Within DFT-r2SCAN, pyrope (Al2Mg3Si3O12) is found to have a 3p-projected electron count per Al site in the occupied bands of 0.7, an Al 3p-band center vs. VBM (occupied states) of -4.44 eV, a 3p-projected electron count per Si site in the occupied bands of 0.9, a Si 3p-band center vs. VBM (occupied states) of -4.27 eV, a 2p-projected electron count per O site in the occupied bands of 5.2 and an O 2p-band center vs. VBM (occupied states) of -2.58 eV. RbYP4O12 in P21/c was studied in DFT-r2SCAN, where its 2p-projected electron count per O site in the occupied bands equals 5.0 and its O 2p-band center vs. VBM (occupied states) equals -2.63 eV. Within r2SCAN+U, MoWZn2O6 in No. 14 is found to have a 2p-projected electron count per O site in the occupied bands of 5.1 and an O 2p-band center vs. VBM (occupied states) of -4.52 eV. CuPt3Ca2Ge4 in No. 115 was studied in DFT-r2SCAN, where its 4p-projected electron count per Ge site in the occupied bands equals 3.1 and its centroid of the occupied Ge 4p PDOS (E_F = 0) equals -3.69 eV. UTl2O2S2 in No. 12 was studied in r2SCAN+rVV10, where its 6s-projected electron count per Tl site in the occupied bands equals 1.8, its Tl 6s-band center vs. VBM (occupied states) equals -3.65 eV, its 6p-projected electron count per Tl site in the occupied bands equals 0.7, its Tl 6p-band center vs. VBM (occupied states) equals -3.58 eV, its 6d-projected electron count per U site in the occupied bands equals 2.3 and its U 6d-band center vs. VBM (occupied states) equals -4.36 eV. Within DFT-r2SCAN, In6Mg7 in No. 166 is found to have a 5s-projected electron count per In site in the occupied bands of 1.5, a centroid of the occupied In 5s PDOS (E_F = 0) of -4.91 eV, a 5p-projected electron count per In site in the occupied bands of 2.5 and a centroid of the occupied In 5p PDOS (E_F = 0) of -2.83 eV. Within DFT-r2SCAN, Mg2SbSe in No. 166 is found to have a 5s-projected electron count per Sb site in the occupied bands of 1.9, a centroid of the occupied Sb 5s PDOS (E_F = 0) of -9.25 eV, a 5p-projected electron count per Sb site in the occupied bands of 4.3, a centroid of the occupied Sb 5p PDOS (E_F = 0) of -2.40 eV, a 4p-projected electron count per Se site in the occupied bands of 5.4 and a centroid of the occupied Se 4p PDOS (E_F = 0) of -3.89 eV. Within DFT-r2SCAN, Ir2FeSr2 in No. 71 is found to have a 3d-projected electron count per Fe site in the occupied bands of 6.6, a centroid of the occupied Fe 3d PDOS (E_F = 0) of -3.08 eV, a 5d-projected electron count per Ir site in the occupied bands of 8.4 and a centroid of the occupied Ir 5d PDOS (E_F = 0) of -2.51 eV. C15H14N3O2Pd in P-1 was studied in r2SCAN+rVV10, where its 2p-projected electron count per C site in the occupied bands equals 2.7, its C 2p-band center vs. VBM (occupied states) equals -5.60 eV, its 2p-projected electron count per O site in the occupied bands equals 4.3 and its O 2p-band center vs. VBM (occupied states) equals -5.70 eV. Within r2SCAN+rVV10, CaBi2Cu2O4Se2 in I4/mmm is found to have a 2p-projected electron count per O site in the occupied bands of 5.0, a centroid of the occupied O 2p PDOS (E_F = 0) of -2.08 eV, a 4p-projected electron count per Se site in the occupied bands of 4.7 and a centroid of the occupied Se 4p PDOS (E_F = 0) of -3.10 eV. Within DFT-r2SCAN, Sc8PTe4S3 in R-3m is found to have a 3d-projected electron count per Sc site in the occupied bands of 2.0, a centroid of the occupied Sc 3d PDOS (E_F = 0) of -2.94 eV, a 3p-projected electron count per P site in the occupied bands of 4.1, a centroid of the occupied P 3p PDOS (E_F = 0) of -3.76 eV, a 5s-projected electron count per Te site in the occupied bands of 1.7 and a centroid of the occupied Te 5s PDOS (E_F = 0) of -12.33 eV. CuLa2Ge3 in No. 187 was studied in DFT-r2SCAN, where its 4s-projected electron count per Ge site in the occupied bands equals 1.3, its centroid of the occupied Ge 4s PDOS (E_F = 0) equals -8.48 eV, its 4p-projected electron count per Ge site in the occupied bands equals 2.9 and its centroid of the occupied Ge 4p PDOS (E_F = 0) equals -2.69 eV. Within DFT-r2SCAN, Sc2BiTeO8 in No. 65 is found to have a 6s-projected electron count per Bi site in the occupied bands of 1.5, a centroid of the occupied Bi 6s PDOS (E_F = 0) of -8.84 eV, a 6p-projected electron count per Bi site in the occupied bands of 1.2, a centroid of the occupied Bi 6p PDOS (E_F = 0) of -5.08 eV, a 3d-projected electron count per Sc site in the occupied bands of 1.1 and a centroid of the occupied Sc 3d PDOS (E_F = 0) of -3.91 eV. Ba3Pt4Sb4 in Immm was studied in r2SCAN+rVV10, where its 5p-projected electron count per Ba site in the occupied bands equals 6.0, its centroid of the occupied Ba 5p PDOS (E_F = 0) equals -13.48 eV, its 5d-projected electron count per Pt site in the occupied bands equals 9.2, its centroid of the occupied Pt 5d PDOS (E_F = 0) equals -3.17 eV, its 5s-projected electron count per Sb site in the occupied bands equals 1.7 and its centroid of the occupied Sb 5s PDOS (E_F = 0) equals -9.55 eV. Cu2LaSbAs in No. 129 was studied in DFT-r2SCAN, where its 5s-projected electron count per Sb site in the occupied bands equals 1.6, its centroid of the occupied Sb 5s PDOS (E_F = 0) equals -10.36 eV, its 5p-projected electron count per Sb site in the occupied bands equals 4.0, its centroid of the occupied Sb 5p PDOS (E_F = 0) equals -3.63 eV, its 4s-projected electron count per As site in the occupied bands equals 1.7 and its centroid of the occupied As 4s PDOS (E_F = 0) equals -11.35 eV. C4H4O3N2 in P-1 was studied in r2SCAN+rVV10, where its 2p-projected electron count per N site in the occupied bands equals 3.2 and its N 2p-band center vs. VBM (occupied states) equals -6.05 eV. Au2KRb3Sb2 in No. 6 was studied in r2SCAN+rVV10, where its 4p-projected electron count per Rb site in the occupied bands equals 6.0, its Rb 4p-band center vs. VBM (occupied states) equals -12.09 eV, its 3p-projected electron count per K site in the occupied bands equals 6.0, its K 3p-band center vs. VBM (occupied states) equals -14.86 eV, its 5d-projected electron count per Au site in the occupied bands equals 9.8 and its Au 5d-band center vs. VBM (occupied states) equals -3.66 eV. Nb4Pb3O13 in No. 160 was studied in DFT-r2SCAN, where its 6s-projected electron count per Pb site in the occupied bands equals 1.8, its Pb 6s-band center vs. VBM (occupied states) equals -5.14 eV, its 6p-projected electron count per Pb site in the occupied bands equals 0.9, its Pb 6p-band center vs. VBM (occupied states) equals -2.50 eV, its 4d-projected electron count per Nb site in the occupied bands equals 2.5 and its Nb 4d-band center vs. VBM (occupied states) equals -3.74 eV. Ga11ZnZrHf3 in No. 99 was studied in DFT-r2SCAN, where its 5d-projected electron count per Hf site in the occupied bands equals 3.4, its centroid of the occupied Hf 5d PDOS (E_F = 0) equals -2.69 eV, its 4d-projected electron count per Zr site in the occupied bands equals 3.4, its centroid of the occupied Zr 4d PDOS (E_F = 0) equals -2.61 eV, its 3d-projected electron count per Zn site in the occupied bands equals 9.9 and its centroid of the occupied Zn 3d PDOS (E_F = 0) equals -7.65 eV. Within DFT-r2SCAN, K2InSi4O11H in No. 11 is found to have a 1s-projected electron count per H site in the occupied bands of 0.3, a H 1s-band center vs. VBM (occupied states) of -4.84 eV, a 3p-projected electron count per Si site in the occupied bands of 0.9, a Si 3p-band center vs. VBM (occupied states) of -4.58 eV, a 2p-projected electron count per O site in the occupied bands of 5.2 and an O 2p-band center vs. VBM (occupied states) of -2.57 eV. Al5PtPdCa in No. 44 was studied in DFT-r2SCAN, where its 4d-projected electron count per Pd site in the occupied bands equals 9.4, its centroid of the occupied Pd 4d PDOS (E_F = 0) equals -4.24 eV, its 5d-projected electron count per Pt site in the occupied bands equals 9.1, its centroid of the occupied Pt 5d PDOS (E_F = 0) equals -4.40 eV, its 3p-projected electron count per Al site in the occupied bands equals 2.3 and its centroid of the occupied Al 3p PDOS (E_F = 0) equals -3.51 eV. Nb3S5 in No. 1 was studied in DFT-r2SCAN, where its 4d-projected electron count per Nb site in the occupied bands equals 4.1, its 3p-projected electron count per S site in the occupied bands equals 4.4 and its centroid of the occupied S 3p PDOS (E_F = 0) equals -4.27 eV. TlMgY in No. 189 was studied in DFT-r2SCAN, where its 4d-projected electron count per Y site in the occupied bands equals 2.1, its centroid of the occupied Y 4d PDOS (E_F = 0) equals -2.01 eV, its 6s-projected electron count per Tl site in the occupied bands equals 1.4, its centroid of the occupied Tl 6s PDOS (E_F = 0) equals -7.50 eV, its 6p-projected electron count per Tl site in the occupied bands equals 3.2 and its centroid of the occupied Tl 6p PDOS (E_F = 0) equals -2.13 eV. Within DFT-r2SCAN, Al3Y2La in No. 123 is found to have a 5d-projected electron count per La site in the occupied bands of 2.3, a centroid of the occupied La 5d PDOS (E_F = 0) of -1.95 eV, a 4f-projected electron count per La site in the occupied bands of 0.2, a centroid of the occupied La 4f PDOS (E_F = 0) of -1.10 eV, a 4d-projected electron count per Y site in the occupied bands of 2.2 and a centroid of the occupied Y 4d PDOS (E_F = 0) of -2.14 eV. OsNa3H7 in No. 136 was studied in DFT-r2SCAN, where its 5d-projected electron count per Os site in the occupied bands equals 7.3, its Os 5d-band center vs. VBM (occupied states) equals -1.84 eV, its 1s-projected electron count per H site in the occupied bands equals 1.3 and its H 1s-band center vs. VBM (occupied states) equals -3.26 eV. MnCrHf in No. 74 was studied in DFT-r2SCAN, where its 5d-projected electron count per Hf site in the occupied bands equals 3.1, its centroid of the occupied Hf 5d PDOS (E_F = 0) equals -1.92 eV, its 3d-projected electron count per Cr site in the occupied bands equals 5.1, its centroid of the occupied Cr 3d PDOS (E_F = 0) equals -2.09 eV, its 3d-projected electron count per Mn site in the occupied bands equals 5.7 and its centroid of the occupied Mn 3d PDOS (E_F = 0) equals -2.57 eV. Within r2SCAN+rVV10, ZrGa2I4Br2 in No. 12 is found to have a 4p-projected electron count per Br site in the occupied bands of 5.3 and a Br 4p-band center vs. VBM (occupied states) of -2.29 eV. Cr3GaMg2S8 in No. 166 was studied in DFT-r2SCAN, where its 4s-projected electron count per Ga site in the occupied bands equals 1.0, its Ga 4s-band center vs. VBM (occupied states) equals -6.94 eV, its 4p-projected electron count per Ga site in the occupied bands equals 1.7, its 3d-projected electron count per Cr site in the occupied bands equals 4.6, its Cr 3d-band center vs. VBM (occupied states) equals -1.68 eV and its 3p-projected electron count per S site in the occupied bands equals 4.9. Within DFT-r2SCAN, Zn2Ag2Sr3 in No. 12 is found to have a 4d-projected electron count per Ag site in the occupied bands of 9.9, a centroid of the occupied Ag 4d PDOS (E_F = 0) of -5.00 eV, a 3d-projected electron count per Zn site in the occupied bands of 10 and a centroid of the occupied Zn 3d PDOS (E_F = 0) of -7.48 eV. Within r2SCAN+rVV10, HgRb4Br7 in No. 12 is found to have a 4p-projected electron count per Rb site in the occupied bands of 6.0, a centroid of the occupied Rb 4p PDOS (E_F = 0) of -10.49 eV, a 5d-projected electron count per Hg site in the occupied bands of 9.9, a centroid of the occupied Hg 5d PDOS (E_F = 0) of -7.23 eV, a 4p-projected electron count per Br site in the occupied bands of 5.6 and a centroid of the occupied Br 4p PDOS (E_F = 0) of -2.38 eV. Ga4CoLa in No. 51 was studied in DFT-r2SCAN, where its 5d-projected electron count per La site in the occupied bands equals 2.2, its centroid of the occupied La 5d PDOS (E_F = 0) equals -2.92 eV, its 4f-projected electron count per La site in the occupied bands equals 0.2, its centroid of the occupied La 4f PDOS (E_F = 0) equals -1.72 eV, its 3d-projected electron count per Co site in the occupied bands equals 8.0 and its centroid of the occupied Co 3d PDOS (E_F = 0) equals -2.06 eV. Within DFT-r2SCAN, SrCdSe2O6 in No. 14 is found to have a 4d-projected electron count per Cd site in the occupied bands of 9.9, a Cd 4d-band center vs. VBM (occupied states) of -6.27 eV, a 4p-projected electron count per Se site in the occupied bands of 2.1, a Se 4p-band center vs. VBM (occupied states) of -4.43 eV, a 2p-projected electron count per O site in the occupied bands of 5.0 and an O 2p-band center vs. VBM (occupied states) of -2.32 eV.